formula & symmetry & system & theory & remark & result \\
\hline
Si2CN4 & Aea2, No. 41 & uniaxial strain ε = +0.5% along [010] & WC & doubtful & hole mass (harmonic mean over directions) 2.232 m_e \\
AlRb3F6 & I4/mmm, No. 139 & in the Cs3AlF6 lattice & PBEsol & - & mean electron mass 0.53 electron masses \\
Co2BaSi & P63/mmc, No. 194 & - & HSE06 & - & theoretical band gap 0.00 eV \\
Sc5RbTe8 & C2/m, No. 12 & uniaxial strain ε = +2% along [100] & r2SCAN & - & volume 32.5 Å³ per atom \\